reaction OH* → H* + O* on Ru/Si-terminated CsCl-type RuSi(110) precovered with 12.3 Si per nm², 0.97 nm² cell | optB88-vdW//rev-vdW-DF2 (remark: not checked against measurements) | ΔE$_{rxn}$ (species adsorbed separately): -1.28 eV
HZO (HfZrO$_{4}$) (Pc, No. 7), La$_{Zr}$–Ta$_{Hf}$, polar orthorhombic phase, Hf and Zr in alternate (001) planes, charge -1, spin 1/2, about C1 symmetry | DD-PBE0 on HSE06 geometries | total net spin on hafnium atoms: 0.01 electrons | total net spin on lanthanum atoms: 0.00 electrons | total net spin on oxygen atoms: 0.23 electrons | total net spin on tantalum atoms: 0.67 electrons | total net spin on zirconium atoms: 0.08 electrons
rutile germania, point defect Ru$_{Ge}$ | HSE06 (remark: less sure for a partly filled d or f shell; the host's gap may be too narrow) | transition level ε(+1/0) measured from the VBM: 0.91 eV | transition level ε(+1/0) measured down from the CBM: 2.87 eV | transition level ε(0/-1) measured from the VBM: 2.90 eV | transition level ε(0/-1) measured down from the CBM: 0.87 eV
amorphous HfO$_{2}$ on single-layer WS$_{2}$, O atom (bonded to 3 Hf at 2.04 to 2.51 Å; 1.9 Å from the defect's centre; 2.8 Å into the amorphous HfO2 from the interface) at an O vacancy (charge +2; 2.1 Å into the amorphous HfO2 from the interface) in a stack | PBEsol ΔSCF on HSE06+D3(BJ) geometries (remark: atoms' shifts narrowly missed their lab check; one small model of the interface; includes a wider rearrangement of the stack) | XPS binding-energy shift of O 1s from the same atom's defect-free value: 0.44 eV | initial-state component of the O 1s CLS vs. the same atom in the defect-free cell: 0.56 eV | contribution of final-state screening to the oxygen 1s XPS shift compared with the same atom without the defect: -0.12 eV
the reaction Ru(chd)(CO)3* → Ru(cyclo[CH2CHCHCHCHCH])(CO)3* + H* on Al-terminated RuAl(100) precovered with 16.1 H per nm², 1.61 nm² cell, chd: 1,3-cyclohexadiene | harmonic transition-state theory on RPBE//rev-vdW-DF2 (remark: may be too fast, as any rise to the separated fragments isn't counted) | base-10 logarithm of the forward reaction rate constant in s⁻¹ at 200 °C: 2.5 | base-10 logarithm of the forward reaction rate constant in s⁻¹ at 300 °C: 4.4 | base-10 logarithm of the forward reaction rate constant in s⁻¹ at 400 °C: 5.7
clean anatase-TiO$_{2}$(101) slab, C atom (bonded to N and 2 C; C-N 1.35 Å, C-C 1.40 to 1.41 Å) of intact adsorbed benzotriazole, coverage 0.86 per nm² | r2SCAN on r2SCAN+rVV10 geometries | ground-state partial charge on C from Bader analysis: 0.35 e | Q$_{Bader}$ of C (final state, incl. core-hole charge): -0.79 e | Bader electron gain ΔN of the adsorbate in response to core ionization (overestimates the transferred charge): 0.11
monoclinic hafnia (P2$_{1}$/c, No. 14), In$_{Hf}$–Sc$_{Hf}$, charge -1, spin 1/2, about C1 symmetry, nucleus: In with 7 O at 2.10 to 2.40 Å, part of the defect, 2.4 Å from the atom with the most spin | PBEsol on HSE06 geometries (remark: a lower, rearranged state exists) | quadrupolar coupling constant C$_{Q}$ of ¹¹⁵In: 136 MHz | N↑ − N↓ in the atom's Voronoi cell: 0.003 electrons
AlH3(N(CH3)3) adsorbed on Al/Sc-terminated Al3Sc(111) precovered with 2.5 Me-amd per nm², 2.03 nm² cell, Me-amd: N,N'-dimethylacetamidinate | rev-vdW-DF2 (remark: this method missed its lab check on clean surfaces; the layer rearranges into a higher form than its reference, and a lower one may exist; it may split as it lands; an adsorbed state may be short-lived; the clean surface's cell may differ in width) | change in adsorption energy relative to the clean surface (positive = weaker binding): 0.41 eV